DFT results

ScCrTeO6 (P-31c), at 600 K
functional: r²SCAN+U
frequency at 50% cumulative lattice thermal conductivity for 100 nm grains: 108 1/cm
frequency at 90% cumulative lattice thermal conductivity for 100 nm grains: 284 1/cm

YAgSe2 (No. 19)
functional: r2SCAN meta-GGA
Raman shift of the strongest line: 157 1/cm
area fraction of the most intense Raman line in per cent: 16
absolute Raman scattering efficiency of the strongest line: 440 ×10⁻⁹ per cm per sr
Raman scattering efficiency integrated over the whole spectrum: 2700 ×10⁻⁹ per cm per sr
average high-frequency dielectric constant ε∞: 7.61